r²SCAN run on Mg2SeS (No. 115), temperature: 450 finished: κL along the highest-κ direction at 450 K (r2SCAN, BTE) = 13.92 W m⁻¹ K⁻¹, mean κ_lat at 450 K with no phonon–isotope scattering (r2SCAN phonon BTE) = 13.52 W m⁻¹ K⁻¹, four-phonon scattering fraction for heat-carrying modes at 450 K from the Boltzmann transport equation with r2SCAN = 15.9 %, Λ50 at 450 K (phonon BTE, r2SCAN) = 61.4 nm, κL along a at 450 K (BTE, r2SCAN) = 13.92 W m⁻¹ K⁻¹, b-axis κl at T = 450 K obtained by solving the BTE with the r²SCAN functional = 13.92 W m⁻¹ K⁻¹